When the point defect Eu_K in K₂Sn(NH₂)₆ in No. 148 is calculated with r2SCAN with HSE06 band edges (remark: further charges may be stable), the double donor level (2+/+) above E_v is 0.91 eV, the double donor level (2+/+) below E_c is 2.93 eV, the donor level (+/0) above E_v is 3.67 eV and the donor level (+/0) below E_c is 0.17 eV.
When the (101) surface plane of cuprostibite (dicopper antimonide) (Cu termination above Cu and Sb) is calculated with DFT (r2SCAN), the scalar surface stress ½ Tr f (positive if tensile) is -0.6 N/m.